First-principles data

Calculations on the reaction C4H10O3P* → C4H9* + HO3P* at a full inhibitor layer of butylphosphonic acid (bound by BuPO3H2 → PC4H10O3* + ½ H2; 5.9 per nm²) on Mo(110) (clean surface) (1.54 nm² supercell) with optB88-vdW//r2SCAN+rVV10 (remark: r2SCAN+rVV10 missed its lab check on layers' densities and losses; a structure isn't fully relaxed; other bonds change too; the products may lie far above their lowest places) yield a reaction energy (to the adsorbed products) of 4.88 eV. With rev-vdW-DF2, we obtain for conversion of the ring species cyclo[CH(CH3)CH2CH2CH2CH2]* to cyclo[C(CH3)CH2CH2CH2CH2]* with release of H* onto Rh(211) (remark: not checked against measurements) a reaction energy (each species adsorbed separately) of -0.28 eV. Calculations on NH3* → NH2* + H* on acac-precovered Ru(0001) (2.5 acac/nm²) (1.59 nm² cell, acac: acetylacetonate) with optB88-vdW//rev-vdW-DF2 (remark: not checked against measurements) yield a reaction energy (each species adsorbed separately) of 0.19 eV. With r2SCAN+rVV10, we obtain for the reaction Cl* + H* → HCl(g) (recombinative desorption) at neighbouring atoms of two dimers in one row (Si-Cl and Si-H) on otherwise clean Si(001)-2×1, strained by −3.0% in its plane (2.22 nm² cell) (remark: not checked against measurements; a state with two lone dangling bonds may have a lower, spin-polarized form) a reaction energy (to the separated products) of 2.64 eV. Calculations on the ligand transfer F* + BCl3 → Cl* + BFCl2, which hands Cl to a top Hf atom (originally bonded to 5 F and 3 O; already with 2 Cl in place of as many F; already 2.8 Å from its original site) on fluorinated m-HfO2(-111) with 18.3 F/nm² (1.31 nm² surface cell) with rev-vdW-DF2//r2SCAN+rVV10 (remark: not checked against measurements; other bonds change too; the starting surface has a lower form; the surface is metastable, as it has a lower form) yield a reaction energy (from the separated reactants to the separated products) of -0.17 eV, a reaction energy (from the separated reactants to the adsorbed products, before desorption) of -1.02 eV and a desorption energy of the gaseous product of 0.85 eV. Calculations on SiBr2CH3(ads) → SiBrCH3(ads) + Br(ads) on Si-terminated tetragonal WSi2(112) with rev-vdW-DF2 (remark: not checked against measurements) yield a reaction energy (each species adsorbed separately) of -0.43 eV. With RPBE//rev-vdW-DF2, we obtain for SiHCl_ads → SiCl_ads + H_ads on silicon-terminated Mo3Si(110) (remark: not checked against measurements) a reaction energy (each species adsorbed separately) of 0.26 eV. With optB88-vdW//rev-vdW-DF2, we obtain for the reaction SiHI* → SiI* + H* on Si-terminated CoSi2(111) (remark: not checked against measurements) a reaction energy (each species adsorbed separately) of 0.02 eV. Calculations on the reaction Al(iPr-amd)(C2H5)* → Al(iPr-amd)* + C2H5* on Al/Co-terminated CoAl(110) (iPr-amd: N,N'-diisopropylacetamidinate) with optB88-vdW//rev-vdW-DF2 (remark: this method puts whole depositions too far uphill) yield a reaction energy (each species adsorbed separately) of -0.25 eV. With r2SCAN+rVV10//rev-vdW-DF2, we obtain for the reaction WH2(Cp)* → WH2* + (Cp)* on W(110) (remark: this method puts whole depositions too far uphill) a reaction energy (each species adsorbed separately) of -0.04 eV. With RPBE//rev-vdW-DF2, we obtain for SiIN(CH3)2_ad → SiN(CH3)2_ad + I_ad on TiSi2(021) (C49 phase, Si termination, axes b > c > a) (remark: not checked against measurements) a reaction energy (each species adsorbed separately) of -0.68 eV. With ωB97M-V//r2SCAN+rVV10, we obtain for the reaction SiMe3(NMe2) → SiMe3* + NMe2* (with further changes of bonds; SiMe3(NMe2) = (dimethylamino)trimethylsilane) on hexagonal-phase La2O3(0001) hydroxylated to 10.0 OH groups/nm² (1.20 nm² supercell) (remark: not checked against measurements; other bonds change too; the slab has a lower form; the surface has many forms, and lower ones may exist) a reaction energy (from the separated reactants to the adsorbed products) of -1.72 eV.